elementary step SiH₂I₂* → SiH₂I* + I* on the Si-terminated ZrSi₂(021) surface, axes c < a < b / harmonic transition-state theory on rev-vdW-DF2 (remark: this method missed its lab check on barriers; a pose with a barely broken bond is lower) / log10 of the site-normalized backward rate constant in s⁻¹ at unit coverages, 300 °C -3.1
slab model of the tetragonal Hf₀.₅Zr₀.₅O₂ (101) surface (P42/nmc, free-standing, 6 cation layers), indexing cell 3.6 × 3.6 × 5.2 Å, Hf–Zr alternating-plane order, bare faces, 1 Zn-for-Hf and 1 O vacancy per 45 Å² cell, dopants in the surface cation layer / LDA on r2SCAN+rVV10 geometries (remark: not checked against measurements; the doped film is only metastable) / Zn solution energy with wurtzite ZnO as source and monoclinic HfO₂ as sink 0.606 eV per Zn / change in vacuum-level offset upon doping (face nearer the dopants minus far face) -0.08 eV
MoO₂F₂ adsorbed on Mo(110) already carrying 14.3 Zn adatoms per square nanometre, supercell area of 1.12 nm² / rev-vdW-DF2 / shortest Mo–Zn bond length between adsorbate and surface 2.71 Å / shortest F–Zn bond length between adsorbate and surface 2.06 Å / shortest O–Zn bond length between adsorbate and surface 2.02 Å / length of the longest Mo-F bond within the adsorbed species 2.06 Å / length of the longest Mo-O bond within the adsorbed species 1.77 Å
cyclo[CH(SiCl2)CHCHCHCH] adsorbed on Mo/Si-terminated tetragonal MoSi2(110) / rev-vdW-DF2 / internal Si-C bond length of the adsorbate 1.94 Å / longest intra-adsorbate C-C bond length 1.55 Å
a shorted capacitor of polar (Pca21) Hf0.5Zr0.5O2 (001) between Ti-ended TiN(111) electrodes, 8 cation planes thick, ordered alloy, rock-salt TiN strained to fit the film, abrupt single-domain model, polarization counted from cubic fluorite, polarized from bottom to top, with one O vacancy in the outermost layer at the top interface, one per 79 Å², neutral cell, planes counted from the interface that the polarization points away from / r2SCAN+rVV10 (remark: not checked against measurements; the film became distorted at an interface) / ΔE_band relative to EF at cation plane no. 1 (defective − defect-free) 0.01 eV / ΔE_band relative to EF at cation plane no. 2 (defective − defect-free) 0.05 eV / ΔE_band relative to EF at cation plane no. 3 (defective − defect-free) 0.08 eV / ΔE_band relative to EF at cation plane no. 4 (defective − defect-free) 0.11 eV / ΔE_band relative to EF at cation plane no. 5 (defective − defect-free) 0.14 eV / ΔE_band relative to EF at cation plane no. 6 (defective − defect-free) 0.16 eV
NbAl₃ in I4/mmm, Pd in solid solution, chemical potentials bounded by the elemental phases or spontaneous vacancy formation, competing compounds not considered / RPBE on r2SCAN geometries (remark: the same calculation in r2SCAN missed its lab check) / equilibrium Ea for Al-vacancy-assisted diffusion from the ground-state site, Nb-rich 3.53 eV / equilibrium activation energy Q for diffusion via Al vacancies in the Al-rich limit, measured from its lowest-energy site 5.02 eV
thermal ALD of NbSi2 on Si-terminated NbSi2(10-12) from NbH3Cp2, then SiH4, doses: 10 Pa for 2 s then 100 Pa for 10 s, with 5 s purges / a mean-field microkinetic model on optB88-vdW//rev-vdW-DF2 (worse than guessing on published processes) (remark: this model missed its lab check; the model has no sink for the precursor's carbon, so any that stays limits growth; saturation is unsure, as dense layers rebuild the surface; no growth of NbSi2; that may be false, as this functional puts deposition too far uphill) / net per-cycle Nb growth at 100 °C 0.00 atoms/nm² / net per-cycle Si growth at 100 °C 0.00 atoms/nm²
reactant complex of the gas-phase ligand exchange NbH3Cp2 + AlCl3 → NbH3CpCl + AlCpCl2, multiplicity = 1 / ωB97X-D3(BJ) / niobium–carbon distance for the bond that the reaction cleaves 2.36 Å / bond order (Mayer) of the Nb–C bond broken on going from reactants to products 2.26 / aluminum–chlorine distance for the bond that the reaction cleaves 2.13 Å / bond order (Mayer) of the Al–Cl bond broken on going from reactants to products 1.06 / Nb–Cl distance (bond formed in the reaction) 3.87 Å / Nb-Cl MBO (bond formed on reaction) 0.03
a free-standing (0001) film of 4 cation layers cut from hexagonal (P-3m1) La2O3, indexed on a 3.9 × 3.9 × 6.1 Å cell, at -2% biaxial strain, bare / HSE06 on r2SCAN+rVV10 geometries (remark: not checked against measurements) / γ_surf (mean of both faces, relative to the equally strained crystal) 0.63 J/m² / energy relative to the bulk hexagonal (P-3m1) phase without strain 269.2 meV per cation / energy of the equally strained crystal that it was cut from relative to the bulk hexagonal (P-3m1) phase without strain 18.1 meV per cation / size of the vacuum-level shift from one face to the other 0.00 eV
thermal ALD of Cu on Cu(111) from Cu(hfac)(cod), then HCOOH, doses: 10 Pa for 2 s then 100 Pa for 10 s, with 5 s purges, cod: 1,5-cyclooctadiene, hfac: hexafluoroacetylacetonate / a mean-field microkinetic model on r2SCAN+rVV10//rev-vdW-DF2 (worse than guessing on published processes) (remark: this model missed its lab check; the precursor already loosens a ligand as it lands; the model has no sink for the precursor's carbon, so any that stays limits growth; self-limited growth, with solid C favoured; growth that counts as self-limited may still rise with the dose) / net per-cycle Cu growth at 200 °C 4.0 atoms/nm²
C in Fd-3m, Li_C center, charge 0, spin 3/2, about C3v symmetry, nucleus: C with 4 C at 1.53 to 1.55 Å, 5.3 Å from the atom with the most spin, mean of 3 alike / PBEsol on HSE06 geometries / isotropic ¹³C hyperfine coupling constant 7.52 MHz / dipolar ¹³C hyperfine coupling constant T (A∥ = a_iso + 2T) 1.64 MHz / integrated spin magnetization in the atom's Voronoi volume 0.035 electrons
amorphous InGaZn₄O₇ with an amorphous HfO₂ overlayer, Hf atom (bonded to 6 O at 2.02 to 2.35 Å and 1 F at 2.17 Å; bonded to the added F; 2.9 Å into the amorphous HfO2 from the interface) at an O vacancy with added F (charge +1; 1.8 Å into the amorphous HfO2 from the interface) in a stack / PBEsol ΔSCF on HSE06 geometries (remark: atoms' shifts narrowly missed their lab check; one small model of the interface; the frozen core made Hf's shifts 21% too large in test molecules) / Hf 4f XPS peak shift toward higher binding energy from the average position inside the amorphous HfO₂ before the defect is introduced 0.24 eV / initial-state term of the Hf 4f XPS chemical shift, measured from the mean peak position within the amorphous HfO₂ layer of the model without the defect 0.26 eV / Hf 4f CLS, screening part (ref. mean line inside defect-free a-HfO₂) -0.02 eV
m-ZrO₂, N_O-Sc_Zr, charge +1, spin 1/2, on the O site with 3 Zr at a mean 2.09 Å, about C1 symmetry, nucleus: Zr with 6 O at 2.06 to 2.27 Å and 1 N at 2.25 Å, 2.25 Å from the atom with the most spin / r2SCAN on HSE06 geometries (remark: the isotropic part is numerically unsure by about 3 MHz; the isotropic part lacks core polarization; in a test radical the isotropic part was over 25% off the all-electron value) / a_iso(⁹¹Zr) 12.1 MHz
α-cristobalite SiO₂(101) surface with 4.9 single silanol groups per nm², band of the O-H stretch of OH bonded to Hf and Si (one mode per cell) at the reacting site before the step O-HfCl2(OH)* + H2O → O-HfCl(OH)2* + HCl (earlier: HfCl4 binds at O-H and loses Cl as HCl, then H2O replaces the grafted group's Cl with OH, releasing HCl), 1.6 nm² surface cell / GGA-PBEsol (remark: not checked against measurements; rough, from few k-points) / IR band intensity per simulation cell (sum over both field directions parallel to the surface) 170 km/mol
CdTe (F-43m) with As on 1.56% of the Te sites (2.3×10²⁰ cm⁻³), periodic array of neutral dopants, at the undoped r2SCAN+rVV10 lattice, no spin-orbit coupling / TASK on r2SCAN geometries (remark: not checked against measurements) / Fermi level position below the valence band maximum of the undoped host at the same hole concentration with a jellium background 0.081 eV
indium zinc oxide (amorphous, 1 In per 3 Zn), O atom (bonded to 4 Zn; 3.76 Å from the defect) at an O vacancy holding one H (charge -1; as H on metal; the missing O was bonded to 1 In and 3 Zn; nearest metals In at 1.7 Å, Zn at 1.9 Å, Zn at 2.0 Å, Zn at 2.2 Å and Zn at 3.1 Å) / r²SCAN (remark: not checked against measurements; a learned potential made the glass; it may ionize in a larger cell; metals trap two of the electrons, and in HSE06 such forms are almost never as stable as charge +1; without the cell's charged background, about 0.2 eV higher per unit of positive charge; with the core hole its sign may differ) / initial-state oxygen 1s core-electron binding energy minus its mean value in the film without defects -0.04 eV / initial-state contribution to the O 1s binding energy shift, referenced to the same atom with no defect present -0.03 eV
reaction SiH3Cl* → SiH2Cl* + H* on Si-terminated PtSi(011) (axes b < a < c) precovered with 3.8 CH2CHCH2 per nm², supercell area of 1.58 nm² / RPBE//rev-vdW-DF2 (remark: not checked against measurements) / ΔE of reaction with adsorbates at infinite separation -0.36 eV
MgZnO₂:Nb (space group Pmc2₁) with Nb substituting 6.25% of Zn, [Nb_Zn] = 1.3×10²¹ cm⁻³, chemically ordered alloy, periodic neutral impurities, r2SCAN lattice of the undoped host, spin-orbit coupling neglected / HSE06 on r2SCAN geometries (remark: not checked against measurements) / Fermi energy measured from the bottom of the conduction band for rigid filling of the undoped host bands with as many electrons 1.103 eV / DOS(EF) of the pristine host under equivalent rigid-band electron doping 2.2e+21 per eV per cm³
ceria (CeO2) in Fm-3m, Gd on Ce's site / DD-RSH-CAM / r_min(Gd–O), charge state q = +3 2.21 Å / Gd displacement from the ideal lattice site, charge state +3 0.41 Å / r_min(Gd–O), charge state q = +2 2.23 Å / Gd displacement from the ideal lattice site, charge state +2 0.37 Å / r_min(Gd–O), charge state q = -1 2.42 Å / Gd displacement from the ideal lattice site, charge state -1 0.00 Å
zinc-blende SiGe in F-43m, Cu_Si center, alloy with ordered site occupancy, spin-only moment 1 μ_B at charge state 0, 0 μ_B at charge state -1 / r²SCAN (remark: the spin is unsure) / total mass-weighted distortion ΔQ (0/-1) 4.21 amu^½ Å / ΔR_max between charge states 0 and -1 0.18 Å
gas-phase conversion of Zr(OH)F₃ to Zr(OH)₂F₂ via protonolysis by H₂O with release of HF / transition-state theory with Eckart tunneling on PBE0-D3(BJ)//ωB97X-D3(BJ) (remark: the same calculation in ωB97M-V missed its lab check on rates) / decadic logarithm of the reaction rate constant in cm³ per molecule per second at 100 °C in the high-pressure limit -15.7 / decadic logarithm of the reaction rate constant in cm³ per molecule per second at 200 °C in the high-pressure limit -14.5 / decadic logarithm of the reaction rate constant in cm³ per molecule per second at 300 °C in the high-pressure limit -14.0 / decadic logarithm of the reaction rate constant in cm³ per molecule per second at 400 °C in the high-pressure limit -13.7
α-Al₂O₃ in R-3c, C_Al-La_Al, charge -2, C1 symmetry, local vibrational mode: the 2nd highest of 2, mainly a stretch of O-C / RPBE at r2SCAN's lattice (remark: its lab check passed, but had no case like this) / wave number within the harmonic approximation 935 cm-1
GaN, Ge_Ga-Mn_Ga, charge +1, spin 2, about C1 symmetry, nucleus: Ge with 4 N at 1.85 to 1.89 Å, part of the defect, 3.24 Å from the atom with the most spin / r2SCAN on HSE06 geometries (remark: the isotropic part lacks core polarization) / isotropic ⁷³Ge hyperfine constant -2.45 MHz / anisotropic ⁷³Ge hyperfine coupling constant b (A∥ = a + 2b) -0.11 MHz
H interstitial near the HfSiO₄–Si(001) interface, 6.8 Å into the amorphous HfSiO4 from interface 1, the upper (001) face of Si against HfSiO4, bonded to 1 O at charge +1, bonded to 1 Hf at charge -1, Fermi level at the VBM of Si, against H2 molecules / r²SCAN (remark: one site in one model; not checked against measurements) / defect formation energy in charge state +1 0.03 eV / defect formation energy in charge state -1 1.24 eV
reactant complex of the gas-phase oxidative addition Ir(hfac)(CO) + SiH2Cl2 → IrH(SiHCl2)(hfac)(CO), singlet; hfac: hexafluoroacetylacetonate / ωB97X-D3(BJ) / silicon–hydrogen distance for the bond that the reaction cleaves 1.48 Å / bond order (Mayer) of the Si–H bond broken on going from reactants to products 0.91 / Ir–Si distance (bond formed in the reaction) 2.52 Å / Ir-Si MBO (bond formed on reaction) 0.61 / Ir–H distance (bond formed in the reaction) 2.84 Å / Ir-H MBO (bond formed on reaction) 0.03
wurtzite AlN in P63mc, Sc on Al's site next to Ti on Al's site, charge 0, spin 1/2, about Cs symmetry, nucleus: Al with 4 N at 1.88 to 1.91 Å, 2.98 Å from the atom with the most spin, mean of 2 alike / DD-PBE0 on HSE06 geometries (remark: the sign means little, as η is near 1) / ²⁷Al quadrupolar coupling constant 2.66 MHz
CHF₃ on the clean Ti-terminated TiN(111) surface, intact molecule, surface coverage 1.08 nm^-2 / rev-vdW-DF2 / shortest bond from adsorbate F to surface Ti 2.44 Å
TaN in P-6m2, Ir_N center, chemical potentials bounded by the elemental phases or spontaneous vacancy formation, competing compounds not considered / PBEsol on r2SCAN geometries (remark: not checked against measurements) / defect formation energy of dissolved Ir, Ta-rich chemical potentials, bulk Ir reference 7.85 eV / defect formation energy of dissolved Ir, N-rich chemical potentials, bulk Ir reference 10.52 eV
reaction Ni(CH2CHCH2)(Cp)* → Ni(cyclo[CCHCHCHCH])(CH2CHCH2)* + H* on Al/Ni-terminated NiAl(110) precovered with 12.8 Al per nm², supercell area of 0.94 nm² / r2SCAN+rVV10//rev-vdW-DF2 (remark: the same calculation in rev-vdW-DF2 missed its lab check on clean surfaces' barriers; the surface itself rearranges; a lower path, on which other bonds change too, may exist) / forward barrier Ea,fwd, referenced to the adsorbed reactant 2.26 eV / transition-state energy relative to the gas-phase reactant 0.30 eV
beta-SiC, Ge_Si-Va_Si, ground-state configuration along the migration path / r²SCAN (remark: a rival form or path lies close; not checked against measurements) / isotropic elastic dipole in charge state -1 with the Fermi level at the VBM (positive for lattice expansion) 7.7 eV
one extra Sc atom in carbon-doped silicon oxide (SiCOH) with a 1:3 methyl-to-Si ratio, lowest-energy site per supercell, averaged over supercells / DD-PBE0 on r2SCAN geometries (remark: not checked against measurements; the glass is a bond-switching model) / charge-state transition level (2+/+) referenced to the VBM 5.03 eV / charge-state transition level (+/0) referenced to the VBM 7.19 eV
HCOOH* → COOH* + H* on Ru(0001) already carrying 5.9 × 10¹⁴ CO/cm², supercell area of 1.02 nm² / r2SCAN+rVV10//rev-vdW-DF2 (remark: the same calculation in rev-vdW-DF2 missed its lab check on clean surfaces' barriers; the barrier may be too high, as the path starts above the reactants' lowest state; any barrier to entering the layer is left out) / transition-state energy relative to the gas-phase reactant -0.84 eV